Computed values

Sc5As2Se2 (Cmce) by OFR2 => D(E) averaged from about 0.4 eV below to about 0.4 eV above E_F 0.779 states/eV per atom
NbV2 (Fd-3m), neutral H interstitial, 24-atom cell by rev-vdW-DF2 => D(E) averaged from about 0.4 eV below to about 0.4 eV above E_F 1.152 states/eV per atom
InTe (Fm-3m), Ru substituting for In, 1 in 16 by optB86b-vdW => D(E) averaged from about 0.4 eV below to about 0.4 eV above E_F 0.419 states/eV per atom
intermetallic TaNi6Zn (P4/mmm), W substitutional on Ta, 1 in every 4 substituted by r2SCAN+rVV10 => D(E) averaged from about 0.4 eV below to about 0.4 eV above E_F 0.701 states/eV per atom
intermetallic Ti3CuGa3 (C2/m), neutral missing Ti atom (next to 3 Cu, 6 Ga and 4 Ti), 42-atom supercell by r2SCAN+SOC => D(E) averaged from about 0.4 eV below to about 0.4 eV above E_F 0.690 states/eV per atom
barium gold silver germanide BaAuAgGe2 (I-4m2), neutral missing Ge atom, 25-atom supercell by r2SCAN+SOC => D(E) averaged from about 0.4 eV below to about 0.4 eV above E_F 0.362 states/eV per atom
Co3Ni4Al7 (P4mm), Fe substituting for Al (site 1 of 7), 14.3% Fe by BLYP => D(E) averaged from about 0.4 eV below to about 0.4 eV above E_F 0.655 states/eV per atom, spin polarization around the Fermi energy -23.62 %, net spin magnetisation per cell 3.986 Bohr magnetons, highest spin magnetic moment among all atomic sites 2.852 Bohr magnetons
intermetallic CaMgPd2Ga2 (P-3m1), Au substitutional on Pd, 1 in every 12 substituted by r2SCAN meta-GGA => D(E) averaged from about 0.4 eV below to about 0.4 eV above E_F 0.396 states/eV per atom
CaV4O10 (Pm), W substituting for V (site 1 of 4), 1 in 8 by HSE06 hybrid DFT => D(E) averaged from about 0.4 eV below to about 0.4 eV above E_F 0.014 states/eV per atom, net spin magnetisation per cell 1 Bohr magnetons, highest spin magnetic moment among all atomic sites 0.776 Bohr magnetons
intermetallic ZrCu2Ga (Fm-3m), Al substitutional on Ga, 1 in every 8 substituted by BEEF-vdW => D(E) averaged from about 0.4 eV below to about 0.4 eV above E_F 0.320 states/eV per atom
magnesium scandium zirconium oxide MgSc2ZrO (P2/m), Se substitutional on O, 1 in every 6 substituted by rev-vdW-DF2 => D(E) averaged from about 0.4 eV below to about 0.4 eV above E_F 0.676 states/eV per atom
Pt6AuIn (P4/mmm), Ga substituting for Pt (next to 4 Au and 8 Pt), 1 in 24 by r2SCAN meta-GGA => D(E) averaged from about 0.4 eV below to about 0.4 eV above E_F 0.789 states/eV per atom
WNi4 (C2/m), Pt substituting for Ni, 1 in 24 by HISS => D(E) averaged from about 0.4 eV below to about 0.4 eV above E_F 0.457 states/eV per atom
niobium tungsten vanadium carbide Nb3WV2C6 (Pm), neutral missing C atom (site 6 of 6), 24-atom supercell by DFT (PBEsol) => D(E) averaged from about 0.4 eV below to about 0.4 eV above E_F 0.473 states/eV per atom
calcium yttrium rhodium germanide CaYRh4Ge4 (P4/mmm), Sc substitutional on Y, 1 in every 4 substituted by r2SCAN meta-GGA => D(E) averaged from about 0.4 eV below to about 0.4 eV above E_F 0.409 states/eV per atom
intermetallic Ta14WMo (P4/mmm), neutral missing Ta atom (site 4 of 5), 32-atom supercell by DFT-LDA => D(E) averaged from about 0.4 eV below to about 0.4 eV above E_F 1.148 states/eV per atom
Pt9AlSn2 (P4/mmm), neutral Al-on-Sn antisite, 24-atom cell by HISS => D(E) averaged from about 0.4 eV below to about 0.4 eV above E_F 0.370 states/eV per atom
gamma-AlTi, Na substitutional on Ti, 1 in every 16 substituted by r2SCAN meta-GGA => D(E) averaged from about 0.4 eV below to about 0.4 eV above E_F 0.808 states/eV per atom
SrLaCoH6 (F-43m) by vdW-DF2 => D(E) averaged from about 0.4 eV below to about 0.4 eV above E_F 0.321 states/eV per atom, spin polarization around the Fermi energy 16.90 %, highest spin magnetic moment among all atomic sites 0.682 Bohr magnetons
niobium zinc tin carbide Nb4ZnSnC2 (P-6m2), neutral missing C atom, 32-atom supercell by DFT (PBEsol) => D(E) averaged from about 0.4 eV below to about 0.4 eV above E_F 0.573 states/eV per atom
intermetallic Cu6Zn (R-3), Cd substitutional on Zn, 1 in every 4 substituted by DFT-LDA => D(E) averaged from about 0.4 eV below to about 0.4 eV above E_F 0.292 states/eV per atom
intermetallic TiIrAl5 (P4/mmm), Ru substitutional on Ir, 1 in every 4 substituted by r2SCAN-L => D(E) averaged from about 0.4 eV below to about 0.4 eV above E_F 0.409 states/eV per atom
yttrium nickel boride YNiB4 (I4/mmm), neutral missing Ni atom, 24-atom supercell by r2SCAN-L => D(E) averaged from about 0.4 eV below to about 0.4 eV above E_F 0.277 states/eV per atom
intermetallic MgCu5 (P6/mmm) by HSE12s => D(E) averaged from about 0.4 eV below to about 0.4 eV above E_F 0.263 states/eV per atom